Task: estimate the r2SCAN meta-GGA result for InAlP₂ (P-4m2) containing 1.4×10²¹ Si atoms/cm³ in place of 12.5% of the Al atoms (ordered alloy, neutral dopants in a periodic supercell, undoped r2SCAN lattice parameters) (remark: not checked against measurements; rough, as the carriers share unlike valleys).
Answer: ⟨Δa/a⟩ expected on full cell relaxation -0.218 %, lattice strain Δc/c₀ at zero stress 0.237 %, lattice strain perpendicular to the c axis upon cell relaxation -0.445 %, linear lattice strain per unit dopant concentration -1.60 Å^3 and theoretical bandgap shift caused solely by the dopants' lattice strain -0.035 eV

Q: What does r2SCAN meta-GGA give for ZnTe (F-43m) with Sb on 6.25% of the Te sites (1.1×10²¹ cm⁻³) (periodic array of neutral dopants, at the undoped r2SCAN+rVV10 lattice) (remark: not checked against measurements)?
A: The ⟨Δa/a⟩ expected on full cell relaxation is -0.077 %, the linear lattice strain per unit dopant concentration is -0.69 Å^3 and the theoretical bandgap shift caused solely by the dopants' lattice strain is 0.012 eV.

Q: What does r2SCAN meta-GGA give for P-4m2 InAlP₂ doped with 1.4×10^21 cm^-3 S on P sites (6.25% substitution) (ordered alloy, neutral dopants in a periodic supercell, undoped r2SCAN lattice parameters) (remark: not checked against measurements; rough, as the carriers share unlike valleys)?
A: The ⟨Δa/a⟩ expected on full cell relaxation is -0.006 %, the lattice strain Δc/c₀ at zero stress is 0.569 %, the lattice strain perpendicular to the c axis upon cell relaxation is -0.293 %, the linear lattice strain per unit dopant concentration is -0.04 Å^3 and the theoretical bandgap shift caused solely by the dopants' lattice strain is -0.030 eV.

Q: What does r2SCAN meta-GGA give for MgZnO₂ (Pmc2₁) with 3.12% In on the Zn site, 6.6×10²⁰ In atoms/cm³ (ordered alloy, neutral dopants in a periodic supercell, undoped r2SCAN lattice parameters) (remark: not checked against measurements)?
A: The ⟨Δa/a⟩ expected on full cell relaxation is 0.244 %, the lattice strain along a if the cell were freed is 0.233 %, the fractional change in lattice parameter b upon cell relaxation is 0.270 %, the lattice strain Δc/c₀ at zero stress is 0.228 %, the linear lattice strain per unit dopant concentration is 3.68 Å^3 and the theoretical bandgap shift caused solely by the dopants' lattice strain is -0.023 eV.

Q: What does r2SCAN meta-GGA give for AlSb (F-43m) with a substitutional silicon concentration of 1.1×10²¹ cm⁻³ (6.25% of the antimony sublattice) (periodic impurities in the neutral charge state, lattice vectors from r2SCAN+rVV10 before doping) (remark: not checked against measurements)?
A: The ⟨Δa/a⟩ expected on full cell relaxation is -0.499 %, the linear lattice strain per unit dopant concentration is -4.66 Å^3 and the theoretical bandgap shift caused solely by the dopants' lattice strain is -0.021 eV.

Task: estimate the r2SCAN meta-GGA result for 3C-SiC (F-43m) with O on 6.25% of the Si sites (3.0×10²¹ cm⁻³) (periodic array of neutral dopants, at the undoped r2SCAN lattice, site symmetry mm2) (remark: not checked against measurements).
Answer: ⟨Δa/a⟩ expected on full cell relaxation 0.120 %, linear lattice strain per unit dopant concentration 0.40 Å^3 and theoretical bandgap shift caused solely by the dopants' lattice strain 0.002 eV

Task: estimate the r2SCAN meta-GGA result for AlSb (F-43m) with Sn on 6.25% of the Al sites (1.1×10²¹ cm⁻³) (periodic array of neutral dopants, at the undoped r2SCAN+rVV10 lattice) (remark: not checked against measurements).
Answer: ⟨Δa/a⟩ expected on full cell relaxation 0.494 %, linear lattice strain per unit dopant concentration 4.62 Å^3 and theoretical bandgap shift caused solely by the dopants' lattice strain 0.020 eV

Task: estimate the r2SCAN meta-GGA result for germanium (space group Fd-3m) substitutionally doped with cadmium to 3.4×10²⁰ atoms/cm³ (0.781 atomic percent) (periodically repeated neutral dopants, lattice constants fixed at the undoped r2SCAN values).
Answer: ⟨Δa/a⟩ expected on full cell relaxation 0.113 % and linear lattice strain per unit dopant concentration 3.32 Å^3

Task: estimate the r2SCAN meta-GGA result for AlN:Sn (P63mc, [Sn] = 1.3×10²¹ cm⁻³, 2.78% of Al sites) (periodically repeated neutral dopants, lattice constants fixed at the undoped r2SCAN values) (remark: not checked against measurements).
Answer: ⟨Δa/a⟩ expected on full cell relaxation 0.521 %, lattice strain Δc/c₀ at zero stress 0.786 %, lattice strain perpendicular to the c axis upon cell relaxation 0.389 %, linear lattice strain per unit dopant concentration 3.91 Å^3 and theoretical bandgap shift caused solely by the dopants' lattice strain -0.122 eV